amorphous HfO<sub>2</sub> with 6.7 × 10¹⁴ F atoms/cm², reaction [C6H7N]* + HfCl4 → [C6H7N]·HfCl4 at a full inhibitor layer of aniline (bound by aniline → aniline*; 3.3 per nm²), less one molecule per cell,, 1.19 nm² surface unit cell, gas-phase pressure of 10 Pa by transition-state theory on optB88-vdW//r2SCAN+rVV10 (remark: not checked against measurements; one patch of a glass that a learned potential made; the slab has a lower form; with estimated vibrations) -> log10 of the net rate per site in s⁻¹ at 150 °C, ignoring competing reactions -4.0, log10 of the net rate per site in s⁻¹ at 250 °C, ignoring competing reactions -1.7, log10 of the net rate per site in s⁻¹ at 350 °C, ignoring competing reactions -0.6
a-SiO<sub>2</sub> in the dried state (surface concentration of free OH: 1.4/nm²) with Si sites that are strained and exposed, methoxo(methyl)bis(methylcyclopentadienyl)hafnium adsorbed, 1.45 nm² supercell by optB88-vdW//r2SCAN+rVV10 (remark: not checked against measurements; one patch of a glass that a learned potential made; the slab has a lower form) -> E<sub>ads</sub> of the molecule (negative = bound) -2.27 eV
(110) face of tungsten with a half monolayer of atomic oxygen adsorbed in threefold hollow positions (2×1 periodicity), reaction MoO2Cl2 → MoOCl2* + O*, 1.13 nm² supercell by optB88-vdW//r2SCAN+rVV10 (remark: r2SCAN+rVV10 missed its lab check on barriers; a higher saddle may lie on the way; a structure isn't fully relaxed; the path was followed in a higher electronic state) -> E<sub>TS</sub> − E(separated reactants) -1.86 eV
clean Ru(0001), reaction HfCl4 → HfCl4* (between the inhibitors) at a full inhibitor layer of ethanol (bound by EtOH → C2H5O* + ½ H2; 5.7 per nm²), 1.57 nm² supercell by rev-vdW-DF2//r2SCAN+rVV10 (remark: not checked against measurements; the inhibitors move aside, over an unknown barrier; the top may be a constrained point on the way into the layer) -> barrier height measured from the adsorbed state 0.28 eV
bare TiN(100), MoO2Cl2 adsorbed on a full inhibitor layer of 1-octanethiol (bound by OctSH → C8H17S* + ½ H2; 5.6 per nm²), 1.78 nm² cell, gas at 10 Pa by transition-state theory on optB88-vdW//r2SCAN+rVV10 (remark: not checked against measurements; its electronic state is in doubt; with estimated vibrations) -> log10(equilibrium coverage) of the molecularly adsorbed species at 400 °C, as a fraction of sites and with reactions neglected -10.1
clean Cu(111), RuO4 adsorbed on a full inhibitor layer of octylphosphonic acid (bound by OctPO3H2 → PC8H18O3* + ½ H2; 5.4 per nm²), 1.48 nm² supercell by transition-state theory on rev-vdW-DF2//r2SCAN+rVV10 (remark: not checked against measurements; with estimated vibrations) -> log10 of the molecular desorption rate constant in s⁻¹ at 150 °C 12.9
bare cubic TaN(100), distorted, MoO2Cl2 adsorbed on a full inhibitor layer of (dimethylamino)trimethylsilane (bound by SiMe3(NMe2) → SiC5H14N* + ½ H2; 1.9 per nm²), less one molecule per cell,, 1.54 nm² cell, gas at 10 Pa by transition-state theory on optB88-vdW//r2SCAN+rVV10 (remark: not checked against measurements; a better pose may have been missed; its electronic state is in doubt; the ideal slab's distortion is peculiar to this cell; with estimated vibrations) -> log10(equilibrium coverage) of the molecularly adsorbed species at 400 °C, as a fraction of sites and with reactions neglected 0.0
amorphous WO<sub>3</sub> slab with a surface OH density of 4.1 per nm², modeling the native oxide on tungsten, reaction O-H* + MoO2Cl2 → O-MoO2Cl* + HCl at a full inhibitor layer of 3-hexyne (bound by hexyne + H* → C6H11*; 2.7 per nm²), less one molecule per cell,, 1.46 nm² surface unit cell, gas-phase pressure of 10 Pa by transition-state theory on rev-vdW-DF2//r2SCAN+rVV10 (remark: not checked against measurements; one patch of a glass that a learned potential made; the top may be a constrained point on the way into the layer; with estimated vibrations) -> log10(k/s⁻¹) from the adsorbed state at 400 °C 8.8, base-10 logarithm of the reverse rate coefficient in s⁻¹ at 400 °C 12.2, log10 of the reactive uptake coefficient at 400 °C -5.4